## Si dangling bond (backed by two O and one Ge) near the interface of SiO2 on Ge(001), 1.1 Å into the amorphous SiO2 from interface 2, total charge 0, reaction: Si• + H2O → Si-OH + H
DFT (r2SCAN) results
remark: one path at one site in one model; the released atom ends up bonded, not free; more than one step, with one saddle converged; not checked against measurements
energy of the transition state relative to the neutral dangling bond alone and H2O in the gas: 0.07 eV

## unsaturated bond on a Si atom bonded to three other Si atoms, close to the interface of HfO$_2$ on Si(001), 0.6 Å into the Si from interface 1, the upper (001) face of Si against HfO2, total charge 0, reaction: Si• + H2O → Si-OH + H
LC-ωPBE results
remark: one path at one site in one model; the released atom ends up bonded, not free; an end point may not be fully relaxed; more than one step, with one saddle converged; not checked against measurements
energy of the transition state relative to the neutral dangling bond alone and H2O in the gas: 1.48 eV

## near-interface Si dangling bond (back bonds: 2 N, 1 O) in Si$_4$O$_5$N$_2$ on Si(001), 1.9 Å into the amorphous Si4O5N2 from interface 1, total charge 0, reaction: Si• + H2O → Si-OH + H
r2SCAN+rVV10 results
remark: one path at one site in one model; an end point may not be fully relaxed; more than one step, with one saddle converged; not checked against measurements
energy of the transition state relative to the neutral dangling bond alone and H2O in the gas: -0.11 eV

## Ge•(O₂Ge) dangling bond near the Ge(001)/GeO$_2$ boundary in interface model 2, 1.1 Å into the amorphous GeO2 from interface 1, total charge 0, reaction: Ge• + H2O → Ge-OH + H
HISS results
remark: one path at one site in one model; the released atom ends up bonded, not free; an end point may not be fully relaxed; may include a change elsewhere in the stack; more than one step, with one saddle converged; not checked against measurements
energy of the transition state relative to the neutral dangling bond alone and H2O in the gas: 1.39 eV

## a Si dangling bond (backed by two O and one Si) near the interface of SiO2 on Si0.75Ge0.25(110) strained to Si, 1.4 Å into the amorphous SiO2 from interface 1, total charge 0, reaction: Si• + H2O → Si-OH + H
RPBE results
remark: one path at one site in one model; the released atom ends up bonded, not free; an end point may not be fully relaxed; more than one step, with one saddle converged; not checked against measurements
energy of the transition state relative to the neutral dangling bond alone and H2O in the gas: 0.81 eV

## Ga dangling bond with two As and one O back-bond near the Al$_2$O$_3$/cation-terminated In$_{0.5}$Ga$_{0.5}$As(001) interface, 0.5 Å into the In0.5Ga0.5As from interface 2, the lower cation-terminated (001) face of In0.5Ga0.5As against Al2O3, total charge 0, reaction: Ga• + H2O → Ga-OH + H
r2SCAN+rVV10 results
remark: one path at one site in one model; the released atom ends up bonded, not free; not checked against measurements
energy of the transition state relative to the neutral dangling bond alone and H2O in the gas: 0.16 eV

## Si dangling bond back-bonded to two Si and one O near the Al$_2$O$_3$/Si(001) interface, 0.6 Å into the Si from interface 2, the lower (001) face of Si against Al2O3, total charge 0, reaction: Si• + H2O → Si-OH + H
hybrid DFT (HSE06) results
remark: one path at one site in one model; a route with other bond changes is lower; the released atom ends up bonded, not free; an end point may not be fully relaxed; not checked against measurements
energy of the transition state relative to the neutral dangling bond alone and H2O in the gas: 0.77 eV

## a Si dangling bond (backed by two Si and one O) near the interface of HfSiO4 on Si(001), 0.6 Å into the Si from interface 2, the lower (001) face of Si against HfSiO4, total charge 0, reaction: Si• + H2O → Si-OH + H
LC-ωPBE results
remark: one path at one site in one model; the bonds that change differ from those named; the released atom ends up bonded, not free; not checked against measurements
energy of the transition state relative to the neutral dangling bond alone and H2O in the gas: 0.67 eV